Computed values

| crystal | symmetry | case | functional | calculated largest energy gap near the Fermi level [eV] | calculated ε(lowest unoccupied) − ε(highest occupied) [eV] |
|---|---|---|---|---|---|
| SrGeF6 | R-3 | - | DD-PBE0 | 12.81 | 12.81 |
| monoclinic WMo3Se6Te2 | Cm | neutral Te antisite on the Se site (TeSe) (site 6 of 6), 24-atom simulation cell | rVV10 | 0.684 | 0.684 |